DFT results

Within HSE06, the (0001) surface of Ca3InN3 (P63/m) (7.5 Å film) is found to have an ionization potential (IP) of 4.44 eV.
Experimentally, SiO2 (amorphous) has an ionisation energy of 9.4 eV. the (0 0 1) alpha-cristobalite SiO2 surface (P41212) (thickness t = 8.8 Å) was studied in r²SCAN+rVV10, where its ionization potential (IP) equals 8.38 eV.
The (1 1 0) surface of strontium tin oxide Sr2SnO4 (Cmce) (thickness t = 10.4 Å) was studied in r²SCAN+D3(BJ), where its ionization potential (IP) equals 5.31 eV.
Within AM05, the (11-20) Mg2Pb3S3Se2 surface (R-3m) (thickness t = 4.0 Å) is found to have an ionization potential (IP) of 5.11 eV.